- monoclinic MgZn2CdO4 in Pm, No. 6: PBE formation energy -1.63 eV per atom
- MoO3 in Pm-3m: PBE formation energy -1.83 eV per atom; vs experiment: MoO3 (orthorhombic, Pnma): formation enthalpy -745.17 kJ/mol (298.15 K, combustion calorimetry)
- SnGe3Si2N8 in Pm: PBEsol (remark: doubtful) formation energy -0.45 eV per atom
- monoclinic Ag2PdSn in Pm, No. 6: MACE-MPA-0 (machine-learned potential) formation energy -0.18 eV per atom
- rhombohedral La2ScAlO6 in R-3, No. 148: PBE formation energy -3.41 eV per atom
- rhombohedral ordered Sc0.5Ga0.5N in R-3m, No. 166: SevenNet-0 (machine-learned potential) formation energy -1.01 eV per atom
- SnGe3TeSe3 in Pm: rVV10 formation energy -0.26 eV per atom
- NaYVO4 in Pbcm: PBE+U formation energy -2.96 eV per atom